First-principles data

According to GGA-PBEsol, Si substituting for As in LuPtAs in P63/mmc (25% Si) has a density of states within about 0.4 eV of the Fermi level of 0.385 states/eV per atom. At the HSE06 hybrid DFT level, the point defect Pd_Ti^{0} in PdIrTi6 in Pm-3 (32 atoms/cell) shows a density of states within about 0.4 eV of the Fermi level of 0.863 states/eV per atom. At the r2SCAN meta-GGA level, Rh5Mg2B4 in Fmmm shows a density of states within about 0.4 eV of the Fermi level of 0.291 states/eV per atom. According to TM, the point defect Vac_Ti^{0} (site 3 of 3) in Ti3HfC2Si2 in Pm (32 atoms/cell) has a density of states within about 0.4 eV of the Fermi level of 0.439 states/eV per atom. According to HSE06 hybrid DFT, the point defect Ag_i^{0} in Sn4AlAg3Ca2 in P-4m2 (30 atoms/cell) has a density of states within about 0.4 eV of the Fermi level of 0.178 states/eV per atom. At the revTPSS level, AlIrO4 in P2_1/c shows a density of states within about 0.4 eV of the Fermi level of 0.356 states/eV per atom. According to GGA-PBEsol, Cr5V3C4O4 in Cm (remark: doubtful: the cells may be in different spin or electronic states, so their differences needn't come from the stated change) has a density of states within about 0.4 eV of the Fermi level of 0.731 states/eV per atom, a spin polarisation near the Fermi level of -7.41 %, a largest spin moment on one atom of 1.762 μB and an energy of mixing from V2CO and Cr2CO in the P63/mmc structure of -23.34 meV/atom. According to r2SCAN+rVV10, Cr4GeSe8 in F-43m has a density of states within about 0.4 eV of the Fermi level of 0.286 states/eV per atom, a spin polarisation near the Fermi level of 68.38 % and a largest spin moment on one atom of 3.008 μB. At the AM05 level, TaTi2Ge2 in P4/mbm shows a density of states within about 0.4 eV of the Fermi level of 0.501 states/eV per atom. At the HISS level, IrBa8O2 in P-1 shows a density of states within about 0.4 eV of the Fermi level of 0.716 states/eV per atom. At the r2SCAN+SOC level, GaIn3S4Te2 in Cm shows a density of states within about 0.4 eV of the Fermi level of 0.057 states/eV per atom. According to DFT-LDA, a neutral vanadium antisite on the molybdenum site (site 2 of 3) in VMo3S5Se3 in P3m1 (36 atoms/cell) has a density of states within about 0.4 eV of the Fermi level of 0.275 states/eV per atom, a spin polarisation near the Fermi level of -5.11 %, a net spin moment of the cell of 1.998 μB and a largest spin moment on one atom of 0.757 μB.